First-principles data

Q: What does Stillinger-Weber (force field) give for ordered Cd0.5Zn0.5Se0.5Te0.5 [Pmm2] (-2.4% biaxial strain in the (100) plane)?
A: The strain energy per atom is 9.342 meV atom⁻¹ and the average in-plane stress (tensile positive) is -2.291 GPa.

Task: estimate the PET-OMat-S (machine-learned potential) result for Ag2HgI4 [I-4] (+2.4% biaxial strain in the (001) plane).
Answer: strain energy per atom 1.951 meV atom⁻¹ and average in-plane stress (tensile positive) 0.307 GPa

Q: What does optB88-vdW give for the lithium gold oxide LiAuO [Fddd] (-2.25% uniaxial strain along [100], other dimensions held) (remark: doubtful: it relaxed to a cell whose proportions differ from the given one's by over 8%)?
A: The strain energy per atom is 3.719 meV atom⁻¹ and the uniaxial normal stress (compression negative) is -4.122 GPa.

Task: estimate the r2SCAN result for the sodium strontium indium phosphide NaSrIn3P4 [P-43m] (+1% biaxial strain in the (001) plane).
Answer: strain energy per atom 1.208 meV atom⁻¹ and average in-plane stress (tensile positive) 0.699 GPa

Task: estimate the PET-OMAD-S (machine-learned potential) result for GeSi3O8 [C2/m] (-1% biaxial strain in the (100) plane).
Answer: strain energy per atom 2.652 meV atom⁻¹ and average in-plane stress (tensile positive) -5.232 GPa

Q: What does PET-MAD-S 1.6+D3(BJ) (machine-learned potential) give for LiGaAsCl [I212121] (+2% biaxial strain in the (010) plane)?
A: The strain energy per atom is 2.635 meV atom⁻¹ and the average in-plane stress (tensile positive) is 0.918 GPa.

Task: estimate the PET-OMat-S (machine-learned potential) result for NbP [I41md] (+1.5% biaxial strain in the (001) plane).
Answer: strain energy per atom 7.792 meV atom⁻¹ and average in-plane stress (tensile positive) 5.064 GPa

Task: estimate the EAM (force field) result for WMo [Cmme] (-1.5% biaxial strain in the (001) plane).
Answer: strain energy per atom 11.86 meV atom⁻¹ and average in-plane stress (tensile positive) -8.249 GPa

Task: estimate the optB88-vdW result for rhombohedral LaAlO3 [R-3c] (+0.8% biaxial strain in the (0001) plane).
Answer: strain energy per atom 1.835 meV atom⁻¹ and average in-plane stress (tensile positive) 3.295 GPa

Task: estimate the PBE+D3(BJ) result for tsumoite (BiTe) (+3% shear strain between [0001] and [1-100]).
Answer: strain energy per atom 3.877 meV atom⁻¹ and shear stress component 1.255 GPa

Task: estimate the PET-MAD-S 1.6 (machine-learned potential) result for hexagonal ZnSe (+0.75% biaxial strain in the (0001) plane).
Answer: strain energy per atom 0.967 meV atom⁻¹ and average in-plane stress (tensile positive) 0.900 GPa

Q: What does MACE-MPA-0 (machine-learned potential) give for the gallium antimonide GaSb (+1% uniaxial strain along [111])?
A: The strain energy per atom is 0.800 meV atom⁻¹ and the uniaxial normal stress (compression negative) is 0.861 GPa.